Computed values

When Si on Al's site next to Ti on Al's site in wurtzite AlN (space group P63mc) (charge 0, spin 1, about C1 symmetry, nucleus: N with 3 Al at 1.84 to 1.85 Å and 1 Ti at 2.18 Å, 2.18 Å from the atom with the most spin) is calculated with DD-PBE0 on HSE06 geometries, the isotropic ¹⁴N hyperfine coupling a is -2.43 MHz, the axial ¹⁴N hyperfine coupling b (A∥ = a + 2b) is 0.25 MHz, the quadrupole coupling eQVzz/h of ¹⁴N is -0.28 MHz and the net spin on the atom (in its Voronoi cell) is 0.039 electrons.
We ran DD-PBE0 on HSE06 geometries on the nitrogen self-interstitial paired with phosphorus replacing nitrogen in hexagonal gallium(III) nitride (charge 0, spin 1/2, about Cs symmetry, nucleus: N with 4 Ga at 1.91 to 1.96 Å, 3.03 Å from the atom with the most spin, mean of 2 alike) and found that its isotropic ¹⁴N hyperfine coupling a is 9.55 MHz, its axial ¹⁴N hyperfine coupling b (A∥ = a + 2b) is 1.23 MHz, its quadrupole coupling eQVzz/h of ¹⁴N is -1.10 MHz and its net spin on the atom (in its Voronoi cell) is 0.027 electrons.